First-principles data

Calculations on the Cr-Co-Ni compound CrCo2Ni9 (P4/mmm, no. 123) with DFT-r2SCAN yield a net magnetic moment μ of 1.06 Bohr magnetons per atom.
With DFT-PBEsol, we obtain for Ti2Mn2Ir2GaSi (C222, no. 21) (spin spiral, turn angle 120°) a net magnetic moment μ of 0.00 Bohr magnetons per atom.
Calculations on the Fe-Pt-Ni compound Fe5PtNi6 (Immm, no. 71) with DFT-PBEsol yield a net magnetic moment μ of 1.45 Bohr magnetons per atom.
With M06-SX, we obtain for MnPdSeS3 (Cm, no. 8) (ε_[010] = +0.8%, uniaxial) a net magnetic moment μ of 0.50 Bohr magnetons per atom.
Calculations on the V-Fe-Co compound VFeCo6 (P-6m2, no. 187) with DFT-r2SCAN (remark: doubtful) yield a net magnetic moment μ of 1.25 Bohr magnetons per atom.
Calculations on C4H12Br4FeAs (F-43m, no. 216) with LDA+U yield a net magnetic moment μ of 0.23 Bohr magnetons per atom.
Calculations on MnIr3O8 (R-3m) with HSE12s (remark: doubtful) yield a net magnetic moment μ of 0.00 Bohr magnetons per atom.
Calculations on AgMn2SbTe4 (I-42m) with DFT-HSE06 (remark: not the ground state) yield a net magnetic moment μ of 1.25 Bohr magnetons per atom.